Calculated properties

Calculations on TiNiAl2 [P3m1] with EAM (force field) yield a lowest Γ-point phonon frequency excluding acoustic modes (imaginary reported as negative) of 77.62 cm^-1.
With MACE-MPA-0 (machine-learned potential), we obtain for Ag2ZnO2 [P2_1/c] a lowest Γ-point phonon frequency excluding acoustic modes (imaginary reported as negative) of 32.56 cm^-1.
Calculations on Mg2CdZn3O6 [R3] (+1.2% uniaxial strain along [0001]) with PBEsol yield a lowest Γ-point phonon frequency excluding acoustic modes (imaginary reported as negative) of 79.26 cm^-1.
Calculations on Si3Ge2Sn [P3m1] (-0.5% isotropic strain within the (0001) plane) with r2SCAN yield a lowest Γ-point phonon frequency excluding acoustic modes (imaginary reported as negative) of 60.75 cm^-1.
With PET-MAD-S 1.6 (machine-learned potential), we obtain for Ti3VB4 [Pm] a lowest Γ-point phonon frequency excluding acoustic modes (imaginary reported as negative) of 243.4 cm^-1.
With SevenNet-l3i5 (machine-learned potential), we obtain for LiInS2 (lithium thioindate) [P3m1] a lowest Γ-point phonon frequency excluding acoustic modes (imaginary reported as negative) of -27.52 cm^-1.
With GFN1-xTB (tight binding), we obtain for gamma-copper(I) bromide [F-43m] (under uniaxial strain of -1% in the [111] direction) a lowest Γ-point phonon frequency excluding acoustic modes (imaginary reported as negative) of 168.9 cm^-1.
In the lab, MgF2 (rutile, P42/mnm) shows an electronic permittivity of 1.91. With PBE+D3(BJ), we obtain for MgF2 (magnesium fluoride) [P-3m1] a lowest Γ-point phonon frequency excluding acoustic modes (imaginary reported as negative) of 316.1 cm^-1 and an average high-frequency dielectric constant of 1.925.
Calculations on stannite Cu2HgGeS4 [I-42m] (+2.25% (001) biaxial strain, out-of-plane dimension fixed) with SevenNet-0+D3(BJ) (machine-learned potential) yield a lowest Γ-point phonon frequency excluding acoustic modes (imaginary reported as negative) of 46.64 cm^-1.
Calculations on RuSi2 [Fm-3m] (on the lattice of NiSi2) with LDA yield a lowest Γ-point phonon frequency excluding acoustic modes (imaginary reported as negative) of 367.3 cm^-1.
Calculations on CuAu-ordered InGaSb2 [P-4m2] with PET-OMat-S (machine-learned potential) yield a lowest Γ-point phonon frequency excluding acoustic modes (imaginary reported as negative) of 40.63 cm^-1.
Calculations on KCdSb [P4/nmm] (-1% biaxial strain in the (001) plane) with PBEsol (remark: doubtful: the k-mesh, or the interpolation on it, may be too coarse) yield a lowest Γ-point phonon frequency excluding acoustic modes (imaginary reported as negative) of 35.70 cm^-1.
Calculations on Ga2TeSe [P-6m2] with PET-MAD-S 1.6+D3(BJ) (machine-learned potential) yield a lowest Γ-point phonon frequency excluding acoustic modes (imaginary reported as negative) of 16.71 cm^-1.
With PBEsol, we obtain for AlBN2 [P3m1] (+1% isotropic strain within the (0001) plane) a lowest Γ-point phonon frequency excluding acoustic modes (imaginary reported as negative) of 302.0 cm^-1 and an average high-frequency dielectric constant of 4.941.
Calculations on LaIrP [I41md] (-2.25% biaxial strain in the (110) plane) with PET-OMAD-S (machine-learned potential) yield a lowest Γ-point phonon frequency excluding acoustic modes (imaginary reported as negative) of 39.72 cm^-1.
Calculations on Ge5HfN8 [I-4] with PET-OMat-S (machine-learned potential) yield a lowest Γ-point phonon frequency excluding acoustic modes (imaginary reported as negative) of 57.18 cm^-1.
With PBE, we obtain for In2GaAlAs4 [Pmm2] a lowest Γ-point phonon frequency excluding acoustic modes (imaginary reported as negative) of 52.94 cm^-1.
Experiment gives TiO2 (phase not stated) a refractive index of 2.9 (at 488 nm, 298 K). Experiment gives TiO2 (rutile, P42/mnm) an electronic permittivity of 7.37 (weighted mean over directions) and a size of the birefringence of 0.29 (at 589 nm). With PBE, we obtain for cubic titanium dioxide [Fm-3m] a lowest Γ-point phonon frequency excluding acoustic modes (imaginary reported as negative) of -78.94 cm^-1, an average high-frequency dielectric constant of 9.773, a static refractive index n(0) averaged over directions of 3.126 and a double refraction (ne − no) of 0.000.
Calculations on CdMg3S3Se [P3m1] with PET-MAD-S 1.6+D3(BJ) (machine-learned potential) yield a lowest Γ-point phonon frequency excluding acoustic modes (imaginary reported as negative) of 42.22 cm^-1.
With PBE, we obtain for NbCo2Al [P4/mmm] a lowest Γ-point phonon frequency excluding acoustic modes (imaginary reported as negative) of 161.9 cm^-1.
With PET-OMAD-S (machine-learned potential), we obtain for SnGe2Si2 [R3m] a lowest Γ-point phonon frequency excluding acoustic modes (imaginary reported as negative) of 31.36 cm^-1.
Calculations on ZrSi3C2Ge2 [P3m1] with PET-MAD-S 1.6 (machine-learned potential) yield a lowest Γ-point phonon frequency excluding acoustic modes (imaginary reported as negative) of 43.70 cm^-1.
With PET-OMat-S (machine-learned potential), we obtain for HfMo2N3 [P-3m1] a lowest Γ-point phonon frequency excluding acoustic modes (imaginary reported as negative) of 107.5 cm^-1.
Measurements on unstrained AlN (P63mc) find an electronic permittivity of 4.6. Calculations on wurtzite AlN [P63mc] (+3.6% biaxial strain in the (0001) plane, other dimensions held) with PBEsol yield a lowest Γ-point phonon frequency excluding acoustic modes (imaginary reported as negative) of 242.1 cm^-1 and an average high-frequency dielectric constant of 4.733.